Simulation summary

Crystal, Case, Method, Mean bond length from Au to the ligand's sulfuryl O [Å], Mean bond length from Au to water [Å], Number of hydrogen bonds donated to the outer waters, Number of hydrogen bonds accepted from the outer waters
aqueous [Au(SO4)2(H2O)2]⁻, "square planar, singlet, ligand bound by 2 sulfuryl O; ligand, in any protonation state: sulfate", B3LYP-D4/C-PCM with 12 explicit outer waters, 2.000, 2.016, 2, 7